Relaxed structures from a DFT study of interstitial O near the interface of amorphous HfO2 on monolayer MoS2

They can include metastable forms and reference structures, such as a clean host or a free molecule. Learned potentials proposed many of the starting structures, and made any amorphous part.

A periodic cell (H8Hf46Mo16O97S32, charge -2), relaxed in HSE06+D3(BJ):
199
Lattice="12.6898 0 0 0 10.9897 0 0 0 19.6023" pbc="T T T"
S 4.29 1.061 1.547
S 5.878 3.82 1.538
S 12.239 9.315 1.542
S 1.121 1.058 1.558
S 7.477 1.075 1.554
S 10.651 1.066 1.588
S 2.698 3.811 1.558
S 9.077 3.828 1.558
S 12.24 3.82 1.55
S 1.128 6.58 1.55
S 4.276 6.572 1.561
S 7.474 6.566 1.563
S 10.65 6.585 1.551
S 2.706 9.309 1.551
S 5.88 9.303 1.571
S 9.056 9.335 1.597
Mo 2.712 0.148 3.095
Mo 12.238 0.136 3.112
Mo 5.881 0.155 3.089
Mo 9.046 0.169 3.119
Mo 1.126 2.897 3.101
Mo 4.298 2.899 3.082
Mo 7.47 2.912 3.078
Mo 10.657 2.924 3.101
Mo 2.705 5.647 3.091
Mo 5.882 5.648 3.08
Mo 9.058 5.659 3.092
Mo 12.242 5.658 3.083
Mo 1.122 8.402 3.089
Mo 4.292 8.401 3.103
Mo 7.459 8.391 3.108
Mo 10.662 8.412 3.099
S 1.131 1.061 4.634
S 4.298 1.07 4.624
S 7.447 1.091 4.632
S 10.649 1.092 4.638
S 2.724 3.817 4.625
S 5.883 3.819 4.61
S 9.053 3.832 4.625
S 12.245 3.847 4.622
S 1.133 6.566 4.628
S 4.299 6.556 4.619
S 7.465 6.557 4.625
S 10.649 6.568 4.621
S 2.708 9.31 4.637
S 5.876 9.317 4.643
S 9.053 9.298 4.623
S 12.245 9.303 4.632
H 9.017 10.14 6.652
H 11.287 7.468 6.951
H 8.986 3.396 7.09
O 2.534 2.019 7.199
O 12.132 2.58 7.342
O 12.167 7.538 7.329
O 12.015 10.684 7.268
O 9.235 10.79 7.326
Hf 10.816 1.18 7.496
H 6.335 5.475 7.477
O 1.673 4.767 7.573
O 6.731 6.352 7.594
O 3.712 6.661 7.633
O 5.394 3.924 7.803
O 4.381 9.834 7.81
O 8.94 2.862 7.896
O 1.974 9.796 7.949
Hf 3.152 0.522 8.307
O 5.225 1.139 8.285
Hf 1.125 2.861 8.321
Hf 3.662 4.777 8.277
O 11.055 5.023 8.275
Hf 0.043 9.284 8.408
Hf 0.146 5.834 8.475
O 7.593 9.053 8.459
Hf 3.325 8.26 8.626
Hf 6.649 2.641 8.683
Hf 6.022 10.276 8.88
O 1.361 7.511 8.973
O 7.566 0.723 9.247
O 1.159 1.139 9.318
Hf 7.239 7.134 9.273
O 10.53 0.754 9.402
O 9.141 6.469 9.368
O 10.758 8.898 9.364
Hf 9.156 10.119 9.378
Hf 9.649 4.425 9.547
O 3.028 3.262 9.566
O 7.526 4.436 9.587
O 5.344 8.152 9.593
O 0.651 4.296 9.843
O 3.788 5.581 10.155
O 3.274 0.132 10.299
O 12.225 6.585 10.326
O 0.563 9.677 10.345
O 11.176 3.225 10.468
O 6.036 2.593 10.562
O 3.088 8.245 10.735
O 8.504 8.604 10.794
O 5.92 10.623 10.818
Hf 10.259 7.374 10.851
O 8.653 2.689 10.98
O 6.555 6.289 11.095
Hf 0.994 7.858 11.125
Hf 1.26 0.505 11.208
O 8.994 0.001 11.306
Hf 10.422 1.621 11.295
O 10.308 5.366 11.305
Hf 4.657 7.007 11.331
Hf 7.216 1.139 11.444
Hf 2.979 4.064 11.44
Hf 12.256 4.699 11.533
Hf 6.925 4.231 11.585
O 1.544 5.597 11.888
Hf 4.153 10.306 11.917
O 11.732 8.274 12.011
O 2.037 2.253 12.06
O 12.126 0.763 12.184
O 4.934 4.339 12.276
O 5.261 8.668 12.441
O 2.205 10.291 12.511
Hf 8.363 9.374 12.726
O 9.402 7.473 12.878
O 4.737 0.777 13.008
O 1.499 7.96 13.022
O 7.039 2.551 13.056
O 12.597 3.538 13.055
O 8.303 4.784 13.053
O 7.291 0.001 13.2
O 3.841 6.624 13.201
O 9.967 1.875 13.275
O 2.777 4.159 13.647
O 10.023 9.892 13.604
O 12.225 6.239 13.808
Hf 11.211 8.082 13.889
Hf 1.788 6.175 14.037
Hf 1.399 2.65 14.057
Hf 11.239 0.488 14.194
O 6.117 6.045 14.208
O 7.263 8.369 14.182
Hf 8.733 3.193 14.331
Hf 5.189 7.881 14.32
Hf 6.071 1.093 14.435
Hf 4.665 4.634 14.427
Hf 8.172 6.445 14.381
Hf 1.687 9.477 14.413
O 1.732 0.599 14.635
O 12.301 9.69 14.558
O 3.706 9.26 14.747
O 4.865 2.657 15.076
O 10.089 6.756 15.213
O 12.501 1.891 15.265
O 10.431 3.7 15.43
O 0.868 4.735 15.386
O 1.396 7.613 15.382
O 8.014 4.707 15.543
O 3.442 5.87 15.518
O 7.625 2.029 15.603
Hf 11.6 5.368 15.647
O 5.902 10.58 15.71
O 10.134 0.897 15.751
O 2.305 2.714 16.032
O 9.286 9.242 16.236
O 5.427 8.086 16.307
O 7.846 7.095 16.387
O 5.378 4.66 16.561
O 1.789 9.785 16.576
Hf 1.318 0.804 16.66
Hf 7.178 9.174 16.759
Hf 3.99 9.656 16.794
O 11.846 7.036 16.944
Hf 11.349 2.365 16.954
Hf 4.27 2.535 17.032
O 3.378 0.675 17.24
O 12.063 0.298 17.279
Hf 1.355 4.081 17.292
Hf 7.248 5.284 17.319
Hf 9.857 7.599 17.341
O 11.966 4.316 17.382
Hf 3.897 6.025 17.474
Hf 1.112 7.88 17.531
Hf 10.112 10.667 17.499
Hf 7.741 1.863 17.598
O 3.29 7.977 17.69
O 8.032 10.846 17.787
O 0.622 2.317 17.943
O 1.823 5.96 17.928
O 5.8 1.754 17.957
O 3.355 4.017 18.049
O 9.828 1.754 18.136
O 9.266 5.76 18.087
O 5.55 9.818 18.172
O 7.705 3.692 18.312
H 5.707 10.746 18.406
O 5.74 6.278 18.502
O 7.911 8.205 18.476
O 10.517 9.028 18.506
H 9.717 5.069 18.571
H 6.027 7.135 18.837
O 0.808 8.72 19.127
H 8.089 8.808 19.203

A periodic cell (H8Hf46Mo16O97S32, charge +1, net moment 1 μB), relaxed in HSE06+D3(BJ):
199
Lattice="12.6898 0 0 0 10.9897 0 0 0 19.6023" pbc="T T T"
O 0.327 8.808 0.026
S 11.06 0.748 1.441
S 11.077 6.222 1.446
S 1.597 0.745 1.466
S 4.722 0.737 1.541
S 7.864 0.739 1.494
S -0.001 3.503 1.46
S 3.167 3.488 1.541
S 6.282 3.5 1.533
S 9.468 3.504 1.459
S 1.604 6.221 1.524
S 7.862 6.244 1.526
S 0.078 8.929 1.496
S 3.186 8.967 1.545
S 9.443 8.972 1.514
S 4.711 6.229 1.603
S 6.29 8.963 1.57
Mo 1.561 2.564 3.026
Mo 7.896 2.581 3.013
Mo 11.075 2.592 2.969
Mo 9.487 5.327 3.002
Mo 12.666 5.324 3.007
Mo 11.069 8.052 2.967
Mo 9.48 10.821 3.001
Mo 12.672 10.837 2.958
Mo 4.728 2.562 3.084
Mo 3.138 5.302 3.101
Mo 6.317 5.312 3.088
Mo 1.609 8.038 3.063
Mo 4.73 8.06 3.121
Mo 7.893 8.063 3.078
Mo 3.135 10.806 3.063
Mo 6.306 10.807 3.066
S 7.913 0.757 4.548
S 11.069 0.774 4.498
S 9.507 3.495 4.527
S 12.65 3.494 4.52
S 11.074 6.242 4.523
S 9.521 8.992 4.549
S 12.654 9 4.478
S 1.516 0.733 4.55
S 4.719 0.726 4.607
S 3.123 3.457 4.606
S 6.342 3.466 4.599
S 1.529 6.216 4.601
S 4.733 6.211 4.641
S 7.936 6.223 4.593
S 3.138 8.989 4.63
S 6.332 8.988 4.636
H 9.011 10.134 6.676
O 2.359 2.024 7.144
H 8.889 3.492 7.113
H 11.154 7.499 7.085
O 11.938 10.697 7.238
O 12.023 2.636 7.299
O 12.076 7.571 7.344
O 9.153 10.852 7.293
H 6.258 5.594 7.416
Hf 10.761 1.194 7.517
O 6.643 6.476 7.526
O 3.574 6.773 7.537
O 1.551 4.837 7.574
O 5.288 4.029 7.733
O 4.271 9.902 7.829
O 8.803 2.962 7.914
O 1.876 9.846 7.969
Hf 3.564 4.897 8.22
Hf 3.034 0.582 8.31
O 5.103 1.225 8.268
Hf 1.021 2.923 8.285
O 11.008 5.067 8.35
Hf 12.643 9.33 8.442
Hf 0.066 5.918 8.527
O 7.478 9.142 8.469
Hf 6.517 2.745 8.664
Hf 3.237 8.309 8.662
Hf 5.91 10.371 8.888
O 1.263 7.589 9.029
O 7.452 0.819 9.235
O 1.022 1.23 9.319
Hf 7.112 7.21 9.253
O 10.452 0.822 9.411
O 9.03 6.553 9.357
O 10.634 8.97 9.357
Hf 9.037 10.202 9.393
O 2.963 3.331 9.477
Hf 9.511 4.506 9.57
O 7.378 4.558 9.573
O 5.212 8.199 9.604
O 0.699 4.363 9.982
O 3.577 5.734 10.078
O 3.126 0.21 10.301
O 12.101 6.67 10.354
O 0.436 9.759 10.369
O 5.909 2.702 10.546
O 11.091 3.325 10.478
O 2.978 8.335 10.815
O 8.388 8.707 10.807
O 5.789 10.727 10.825
Hf 10.122 7.468 10.857
O 8.549 2.808 10.957
O 6.451 6.402 11.093
Hf 1.124 0.589 11.208
Hf 0.882 7.944 11.189
O 8.869 0.109 11.306
Hf 10.302 1.724 11.297
Hf 2.664 4.179 11.295
O 10.157 5.458 11.33
Hf 7.095 1.253 11.427
Hf 4.53 7.01 11.389
Hf 6.759 4.355 11.566
Hf 12.098 4.807 11.555
O 1.371 5.799 11.931
Hf 4.011 10.34 11.887
O 1.877 2.363 12.039
O 11.589 8.367 12.025
O 11.999 0.874 12.212
O 4.751 4.613 12.192
O 5.14 8.726 12.456
O 2.062 10.387 12.539
Hf 8.212 9.491 12.74
O 9.244 7.587 12.911
O 6.86 2.669 13.033
O 4.543 0.791 13.05
O 12.469 3.683 13.092
O 8.124 4.904 13.06
O 1.309 8.089 13.127
O 7.147 0.129 13.198
O 9.824 1.994 13.274
O 3.671 6.766 13.282
O 2.605 4.297 13.599
O 9.88 10.019 13.608
O 12.081 6.38 13.872
Hf 11.053 8.212 13.896
Hf 1.273 2.767 14.048
Hf 1.629 6.266 14.049
Hf 11.098 0.609 14.194
O 5.959 6.191 14.226
Hf 8.566 3.307 14.31
O 7.119 8.519 14.257
Hf 5.888 1.191 14.417
Hf 4.493 4.779 14.369
Hf 8.016 6.566 14.397
Hf 5.035 8.024 14.36
Hf 1.538 9.643 14.437
O 12.153 9.805 14.612
O 1.612 0.718 14.666
O 3.513 9.35 14.845
O 4.714 2.806 15.044
O 12.377 2.008 15.286
O 9.947 6.892 15.261
O 10.284 3.808 15.429
O 0.707 4.867 15.405
O 3.258 5.951 15.544
O 1.256 7.722 15.514
O 7.467 2.14 15.582
O 7.882 4.826 15.552
Hf 11.426 5.471 15.656
O 5.728 10.668 15.722
O 10.005 1.023 15.765
O 2.172 2.87 16.038
O 9.128 9.369 16.241
O 7.689 7.212 16.415
O 5.225 8.166 16.383
O 5.23 4.784 16.577
Hf 1.176 0.971 16.683
Hf 7.026 9.287 16.742
O 1.575 9.922 16.709
Hf 3.843 9.811 16.856
Hf 11.202 2.493 16.964
Hf 4.139 2.733 17.012
O 11.73 7.182 17.002
O 3.242 0.826 17.239
O 11.929 0.447 17.335
Hf 1.212 4.235 17.29
Hf 7.113 5.388 17.321
Hf 9.699 7.731 17.336
O 11.809 4.451 17.404
Hf 0.931 7.995 17.415
Hf 3.774 6.202 17.457
Hf 9.964 10.805 17.485
Hf 7.592 1.984 17.569
O 3.061 8.157 17.805
O 7.878 10.966 17.78
O 5.649 1.914 17.944
O 1.63 6.166 17.895
O 0.497 2.474 17.959
O 3.198 4.226 18.059
O 9.148 5.887 18.094
O 9.681 1.867 18.15
O 5.416 9.931 18.223
O 7.594 3.803 18.326
H 5.593 10.86 18.436
H 9.641 5.167 18.487
O 5.621 6.42 18.511
O 7.811 8.343 18.486
O 10.445 9.162 18.478
H 5.929 7.293 18.786
H 7.975 8.999 19.165

A periodic cell (H16Hf92Mo32O193S64), relaxed in HSE06+D3(BJ):
397
Lattice="12.6898 10.9897 0 -12.6898 10.9897 0 0 0 19.6023" pbc="T T T"
O 0.321 8.903 0.031
S -3.269 3.659 1.504
S -0.062 3.652 1.526
S -4.891 6.41 1.536
S -1.673 6.375 1.466
S 0.037 9.069 1.497
S -3.319 9.156 1.521
S -4.898 11.913 1.517
S -1.692 11.913 1.472
S 1.539 11.909 1.483
S 7.817 11.897 1.532
S 11.013 11.899 1.549
S -3.277 14.673 1.505
S -0.071 14.673 1.497
S 6.224 14.667 1.54
S -1.673 17.415 1.528
S 3.089 3.647 1.596
S 1.546 6.378 1.553
S 4.648 6.406 1.629
S 3.136 9.14 1.562
S 6.254 9.134 1.597
S -9.604 9.165 1.58
S -6.475 9.151 1.581
S 9.42 9.156 1.602
S -11.192 11.896 1.567
S -8.049 11.905 1.581
S 4.667 11.902 1.554
S -6.475 14.663 1.564
S 3.093 14.663 1.557
S -4.879 17.41 1.568
S 1.511 17.412 1.555
S 4.635 17.414 1.601
S -0.076 20.153 1.552
Mo -3.271 5.499 3.03
Mo -0.085 5.494 3.047
Mo -1.679 8.218 2.969
Mo -3.279 10.996 3.024
Mo -0.074 10.992 2.969
Mo -1.674 13.748 3.014
Mo 7.827 13.746 3.048
Mo 1.492 2.738 3.109
Mo -1.678 2.767 3.053
Mo 3.077 5.475 3.136
Mo 6.253 5.487 3.122
Mo -8.035 8.242 3.135
Mo -4.869 8.236 3.084
Mo 1.552 8.206 3.082
Mo 4.675 8.242 3.146
Mo 7.833 8.232 3.129
Mo -9.622 10.986 3.126
Mo -6.451 10.987 3.097
Mo 3.078 10.983 3.079
Mo 6.245 10.987 3.097
Mo 9.408 11.008 3.086
Mo 12.594 10.988 3.097
Mo -8.024 13.729 3.129
Mo -4.856 13.744 3.051
Mo 1.496 13.726 3.05
Mo 4.662 13.736 3.094
Mo -3.266 16.489 3.061
Mo -0.087 16.485 3.06
Mo 3.069 16.481 3.112
Mo 6.243 16.484 3.096
Mo -1.659 19.229 3.088
Mo 1.496 19.232 3.102
S -1.687 6.426 4.545
S -3.235 9.152 4.548
S -0.097 9.159 4.493
S -1.678 11.912 4.529
S -3.271 3.685 4.576
S -0.106 3.692 4.596
S -4.832 6.403 4.607
S 1.472 6.396 4.639
S 9.441 9.159 4.621
S -11.226 11.896 4.644
S -4.839 11.916 4.586
S 1.454 11.886 4.568
S 4.65 11.904 4.63
S 7.822 11.938 4.609
S 10.984 11.948 4.603
S -6.407 14.634 4.64
S -3.248 14.644 4.575
S -0.095 14.645 4.568
S 3.061 14.634 4.627
S 6.262 14.646 4.618
S -4.828 17.38 4.643
S -1.678 17.38 4.598
S 1.475 17.393 4.635
S -0.085 20.147 4.625
S 3.076 3.649 4.668
S 4.674 6.395 4.673
S -9.626 9.149 4.664
S -6.427 9.159 4.653
S 3.077 9.169 4.653
S 6.262 9.17 4.673
S -8.023 11.893 4.659
S 4.664 17.383 4.655
H -3.646 10.064 6.665
H 9.064 10.076 6.682
H -1.41 7.48 6.969
H -1.533 18.412 7.028
H -3.705 3.387 7.083
O 11.895 10.664 7.23
O -10.25 13.025 7.164
O 2.391 12.98 7.228
H -3.748 14.411 7.154
O -0.639 2.572 7.324
O -0.762 10.653 7.281
O -3.534 10.765 7.31
O 9.145 10.777 7.332
O -0.633 18.5 7.349
O -0.536 7.549 7.361
O -0.685 13.573 7.352
H 6.23 16.479 7.417
H 6.297 5.498 7.457
O -6.033 6.352 7.527
Hf -1.96 12.141 7.526
Hf 10.725 12.173 7.516
O 1.584 4.8 7.586
O 6.673 6.382 7.586
O 3.604 6.713 7.576
O 1.552 15.749 7.607
O 3.585 17.635 7.636
O -8.408 9.837 7.792
O -7.365 14.945 7.771
O 5.272 14.91 7.788
O -10.819 9.804 7.918
O 4.28 9.834 7.871
O -3.846 13.846 7.932
O 8.922 13.838 7.883
O 1.894 9.796 8.025
Hf 3.598 4.829 8.23
O -7.549 12.132 8.244
Hf 1.05 2.888 8.277
O -1.641 5.016 8.327
Hf -9.625 11.522 8.275
O 5.121 12.128 8.291
Hf 3.543 15.752 8.291
Hf 3.051 11.525 8.358
Hf 0.989 13.846 8.355
O -1.74 16.018 8.358
Hf -0.065 20.273 8.375
Hf 0.102 5.876 8.53
O -5.179 9.037 8.458
O 7.513 9.038 8.517
Hf -0.03 9.304 8.473
Hf -9.479 8.268 8.603
Hf 0.049 16.822 8.551
Hf 3.255 8.244 8.693
Hf -6.134 13.641 8.659
Hf 6.538 13.632 8.659
Hf -6.754 10.274 8.843
Hf 5.942 10.277 8.888
O 1.239 18.536 9.012
O 1.292 7.532 9.08
Hf -5.539 7.106 9.227
O -5.22 11.706 9.235
O 7.473 11.719 9.246
O 1.079 1.176 9.272
O -3.624 6.465 9.348
Hf 7.153 7.116 9.301
O -2.029 8.889 9.396
Hf -3.639 10.103 9.394
Hf 9.079 10.106 9.407
O -2.256 11.736 9.428
O 10.458 11.736 9.416
O 0.986 12.128 9.363
O -2.016 19.87 9.388
O 2.998 3.291 9.507
Hf -3.122 4.427 9.537
O 7.447 15.417 9.539
O -3.637 17.465 9.462
O -7.434 8.136 9.553
O 5.238 8.119 9.637
O 2.917 14.211 9.584
O -5.272 15.445 9.597
Hf -3.135 15.431 9.635
O 0.516 15.281 9.877
O 0.707 4.297 9.966
O 3.6 5.686 10.099
O 3.695 16.537 10.174
O -9.52 11.155 10.268
O 0.426 20.743 10.308
O -0.562 6.589 10.369
O 0.441 9.685 10.427
O 3.116 11.183 10.364
O -0.522 17.581 10.431
O -1.577 3.235 10.462
O -6.775 13.581 10.532
O 5.942 13.587 10.537
O -1.617 14.227 10.605
O 3.008 19.282 10.711
O -4.293 8.584 10.815
O -6.893 10.616 10.785
O 5.775 10.641 10.816
Hf -2.544 7.375 10.867
O 3.008 8.3 10.855
O 8.441 8.619 10.863
Hf -2.496 18.39 10.943
O -4.161 13.674 10.999
O 8.567 13.707 10.998
O -6.23 6.27 11.053
O 6.46 6.294 11.122
Hf 0.844 18.982 11.144
Hf 0.894 7.866 11.219
Hf -11.514 11.554 11.156
Hf 2.726 4.119 11.324
O -2.5 5.361 11.314
O -3.835 10.968 11.313
O 8.882 11.015 11.311
Hf 1.119 11.505 11.251
Hf -2.406 12.596 11.325
Hf 10.316 12.627 11.292
Hf 4.577 18.012 11.279
Hf 4.558 6.953 11.395
Hf -5.601 12.122 11.427
Hf 7.103 12.124 11.434
O -2.457 16.383 11.389
Hf -0.559 4.71 11.549
Hf 2.943 14.995 11.463
Hf -5.932 15.22 11.562
Hf 6.848 15.217 11.559
Hf -0.51 15.721 11.622
Hf -8.649 10.259 11.854
Hf 4.01 10.253 11.899
O 1.512 16.431 11.944
O 1.909 2.307 12.033
O 1.388 5.705 11.952
O -1.08 8.246 12.066
O 1.77 13.31 12.124
O -1.065 19.325 12.105
O -0.633 0.816 12.155
O 4.751 4.482 12.207
O -0.701 11.774 12.251
O 4.89 15.272 12.296
O -10.621 10.282 12.438
O -7.523 8.645 12.454
O 5.187 8.656 12.493
O 2.075 10.316 12.594
Hf -4.477 9.361 12.747
Hf 8.29 9.392 12.77
O -3.423 7.461 12.925
O -4.495 4.78 13.043
O -8.152 11.691 13.029
O -5.871 13.519 13.035
O 6.914 13.512 13.044
O -4.573 15.756 13.044
O -3.42 18.477 12.991
O 1.508 18.93 12.988
O -0.212 3.583 13.098
O 4.579 11.693 13.054
O 3.767 17.575 13.135
O 1.327 7.993 13.162
O -5.563 10.978 13.192
O 7.162 10.971 13.193
O 3.682 6.681 13.274
O -2.938 12.774 13.293
O 9.892 12.844 13.288
O -0.386 14.648 13.358
O 9.988 9.931 13.504
O 2.626 4.209 13.626
O -2.807 9.879 13.619
O -0.509 17.219 13.56
O 2.777 15.07 13.682
O -0.588 6.249 13.911
Hf -1.63 8.066 13.934
Hf 1.812 17.136 13.95
Hf 1.295 2.676 14.053
Hf 1.632 6.163 14.078
Hf 11.224 11.441 14.112
Hf 1.295 13.661 14.143
Hf -1.616 19.02 14.055
O -6.667 6.023 14.212
O 5.963 6.094 14.211
Hf -1.606 11.458 14.21
Hf -7.642 7.83 14.334
O -5.567 8.365 14.255
Hf -4.194 14.119 14.304
Hf 8.617 14.153 14.279
Hf 1.63 20.511 14.329
Hf 4.514 4.662 14.392
Hf -4.643 6.426 14.402
Hf 5.017 7.918 14.365
O 7.184 8.43 14.389
Hf -6.813 12.026 14.429
Hf 5.931 11.998 14.445
Hf 4.635 15.543 14.433
Hf -4.664 17.381 14.385
Hf 1.528 9.54 14.487
O -0.412 20.658 14.53
O -0.542 9.674 14.643
O -11.022 11.614 14.589
O 1.625 11.596 14.742
O -9.083 9.262 14.766
O 3.482 9.178 14.915
O 4.765 13.568 15.126
O -7.947 13.679 15.057
Hf -1.119 15.921 15.091
O -2.726 17.272 15.105
O -0.259 1.869 15.3
O -2.718 6.716 15.282
O -0.297 12.871 15.339
O 0.935 15.669 15.287
O 1.448 18.622 15.327
O 0.723 4.727 15.43
O -2.508 14.445 15.394
O -2.393 3.592 15.473
O -4.783 4.667 15.518
O 3.277 5.848 15.546
O 7.556 12.948 15.529
O -4.897 15.646 15.537
O 3.452 16.916 15.464
O 1.243 7.604 15.553
O 5.679 10.389 15.63
O -5.23 12.934 15.595
Hf -1.256 5.274 15.687
O -6.922 10.53 15.74
O 9.913 8.847 15.843
O 10.171 11.694 15.751
O -2.649 11.786 15.816
O 2.206 2.752 16.039
O 2.222 13.676 16.115
O -0.721 17.8 16.196
O -3.549 9.192 16.264
O -4.99 7.031 16.422
O 5.239 7.932 16.389
O -7.461 8.008 16.364
O 7.848 7.081 16.464
O 5.241 4.675 16.595
Hf 7.071 9.032 16.581
O -11.059 9.788 16.583
Hf -11.435 11.818 16.627
O 5.279 15.557 16.574
Hf -5.654 9.118 16.759
Hf -8.831 9.651 16.815
O 1.587 9.79 16.751
Hf 1.193 11.833 16.77
Hf 3.886 9.651 16.887
Hf -1.45 2.232 17.004
O -0.94 6.986 17.035
Hf -1.504 13.322 16.994
Hf -8.521 13.599 17.026
O 8.069 10.673 17.111
Hf 4.202 13.558 17.079
O -0.872 15.307 17.103
Hf -2.526 18.238 17.066
O -9.399 11.674 17.196
Hf 0.814 18.858 17.171
Hf 1.22 4.076 17.317
Hf -5.528 5.173 17.308
Hf 10.239 10.329 17.281
O 12.052 11.223 17.34
O 3.291 11.639 17.325
Hf 1.209 15.12 17.259
Hf -5.533 16.242 17.334
O -0.871 4.236 17.422
Hf -2.978 7.555 17.36
O -0.737 11.307 17.41
Hf 3.78 17.114 17.431
Hf 3.791 6.068 17.465
Hf 0.928 7.858 17.457
Hf -2.712 10.63 17.529
Hf 7.735 12.684 17.493
Hf -5.087 12.803 17.59
O 3.088 8.026 17.842
O -4.799 10.795 17.801
O 1.569 17.057 17.803
O 3.024 19.021 17.757
O 1.647 6.028 17.898
O 5.775 12.643 17.866
O -1.093 19.539 17.909
O 0.542 2.285 17.953
O -7.024 12.788 17.974
O 0.476 13.389 17.998
O 3.217 15.136 18.016
O 3.213 4.091 18.063
O -3.538 5.718 18.125
O 5.647 9.632 18.143
O 9.753 12.412 18.136
O 8.953 8.667 18.207
O -7.275 9.748 18.206
O -3.02 12.692 18.18
O 7.757 14.532 18.172
O -3.519 16.774 18.181
O -5.04 14.653 18.288
H -3.058 5 18.538
O -7.049 6.213 18.472
O 5.661 6.275 18.52
O -4.87 8.173 18.494
O -2.202 8.973 18.475
H 5.82 10.53 18.458
H -7.097 10.659 18.476
H -3.164 16.007 18.635
H -6.719 7.054 18.814
H 5.798 7.105 18.981
H 8.912 8.584 19.164
H -4.726 8.795 19.209
